compound; system; theory; remark; passivation reaction energy (negative if exothermic) exchanging atoms with orthorhombic S8 and H2 molecules (Fermi level at mid-gap of Si0.5Ge0.5) [eV]; reaction energy of passivation by H2S with 1/2 H2 released (negative if exothermic), E_F at mid-gap of Si0.5Ge0.5 [eV]
Si dangling bond (backed by three O) with added SH near the interface of SiO2 on Si0.5Ge0.5(001) strained to Si; in the amorphous SiO2, 3.2 Å away from interface 2; DFT (r2SCAN); "one site in one model; the site was built around H, so may be tight; a lower structure may be missing; its depth differs with its charge; not checked against measurements"; -2.62; -2.34